Simulation summary

| crystal | case | functional | remark | short lattice constant of the pseudocubic cell [angstrom] | bpc (apc ≤ bpc ≤ cpc) [angstrom] | longest pseudocubic lattice constant [angstrom] |
|---|---|---|---|---|---|---|
| monoclinic (P21/c) HfO2 with N on 1.56% of the anion sites and H on 1.56% of the anion sites | stress-free, Hf32O62NH cell | LDA | not checked against measurements | 5.054 | 5.135 | 5.222 |